| compound | case | method | remark | result |
|---|---|---|---|---|
| near-interface trivalent silicon (two Si back bonds, one O back bond), SiO₂ on Si(001) | 1.2 Å into the Si from interface 1, total charge 0, reaction: Si-H + HCl → Si-Cl + H2 | HSE06 hybrid DFT | one path at one site in one model; the reactants have a lower arrangement; not checked against measurements | forward activation energy 0.92 eV; energy of the final state relative to the initial state -1.33 eV |
| an O vacancy near the interface of SiO2 on the polar faces of 4H-SiC | 1.2 Å into the amorphous SiO2 from interface 2, the C face, (000-1), of 4H-SiC against SiO2, total charge 0, reaction: among the atoms of Si-Si + H2, a step that breaks H-H and forms Si-H and Si-H | r²SCAN+rVV10 | one path at one site in one model; a more direct path may be much lower; not checked against measurements | forward activation energy 0.83 eV; backward barrier 2.81 eV |
| a regular Si-Si bond near the interface of SiO2 on relaxed Si0.5Ge0.5(001) | 0.7 Å into the Si0.5Ge0.5 from interface 2, total charge +1, reaction: Si-H-Si → Si-Si + H on a nearby anion | r2SCAN meta-GGA | one path at one site in one model; not checked against measurements | forward activation energy 1.86 eV |
| In dangling-bond defect (two In–As back bonds, one In–O) in the interfacial region of HfO₂ on In-terminated InAs(001) | 0.3 Å into the InAs from interface 1, the upper cation-terminated (001) face of InAs against HfO2, total charge 0, reaction: In• + HCl → In-Cl + H | RPBE | one path at one site in one model; the released atom ends up bonded, not free; the start is hardly a minimum; not checked against measurements | forward activation energy 0.04 eV |
| a regular Si-O bond near the interface of amorphous Al2O3 on amorphous SiO2 | 0.4 Å into the amorphous Al2O3 from interface 1, total charge 0, reaction: Si-O + H2O → Si-OH + H-O | RPBE | one path at one site in one model; not checked against measurements | forward activation energy 2.55 eV; backward barrier 2.10 eV; energy of the final state relative to the initial state 0.45 eV |
| a regular Si-O bond near the interface of amorphous HfO2 on amorphous SiO2 (model 2) | 0.7 Å into the amorphous SiO2 from interface 1, total charge 0, reaction: Si-O + H2 → Si-H + H-O | r2SCAN meta-GGA | one path at one site in one model; an end point may not be fully relaxed; may include a change elsewhere in the stack; not checked against measurements | forward activation energy 2.68 eV; backward barrier 0.63 eV; energy of the final state relative to the initial state 2.05 eV |
| regular Si-Si bond near the SiO₂/Si₀.₇₅Ge₀.₂₅(001) interface with Si₀.₇₅Ge₀.₂₅ strained to Si | 1.6 Å into the Si0.75Ge0.25 from interface 1, total charge 0, reaction: Si-Si + H2S → Si-SH + H-Si | r²SCAN+rVV10 | one path at one site in one model; an end point may not be fully relaxed; more than one step, with one saddle converged; the reactants have a lower arrangement; not checked against measurements | forward activation energy 2.03 eV |
| a Ga dangling bond (backed by three As) near the interface of Al2O3 on In0.5Ga0.5As(110) | 1.2 Å into the In0.5Ga0.5As from interface 1, the upper (110) face of In0.5Ga0.5As against Al2O3, total charge 0, reaction: Ga• + H2O → Ga-OH + H | r²SCAN+rVV10 | one path at one site in one model; the released atom ends up bonded, not free; a carrier stays in the bands, so the reacting atoms have another charge; not checked against measurements | forward activation energy 0.29 eV; backward barrier 1.06 eV; energy of the final state relative to the initial state -0.77 eV |
| near-interface trivalent silicon (two Si back bonds, one O back bond), HfO₂ on Si(001) | 0.4 Å into the Si from interface 1, the upper (001) face of Si against HfO2, total charge 0, reaction: Si• + HCl → Si-Cl + H | LC-ωPBE | one path at one site in one model; the released atom ends up bonded, not free; an end point may not be fully relaxed; more than one step, with one saddle converged; the path dips below its start; not checked against measurements | forward activation energy 0.26 eV |
| N dangling bond (backed by three Ga) near the interface of Al₂SiO₅ on GaN(0001) | 1.1 Å into the GaN from interface 2, the N face, (000-1), of GaN against Al2SiO5, total charge 0, reaction: N-H + H′2 → N-H′ + HH′ | RPBE | one path at one site in one model; not checked against measurements | forward activation energy 1.51 eV; backward barrier 1.51 eV; energy of the final state relative to the initial state 0.00 eV |
| near-interface Si-O bond (regular, non-defective) in the SiO₂/GaN(11̄00) stack | 1.3 Å into the amorphous SiO2 from interface 1, total charge 0, reaction: among the atoms of Si-O + a free H atom, a step that forms O-H | HSE06 hybrid DFT | one path at one site in one model; a more direct path may be much lower; not checked against measurements | forward activation energy 1.08 eV |
| O vacancy in the interfacial region between an amorphous Al₂O₃ film and the ZnO(112̄0) substrate | 5.5 Å into the ZnO from interface 1, total charge 0, reaction: the O vacancy + H2 → 2 H on its cations | r2SCAN meta-GGA | one path at one site in one model; not checked against measurements | forward activation energy 0.45 eV; backward barrier 1.51 eV; energy of the final state relative to the initial state -1.07 eV |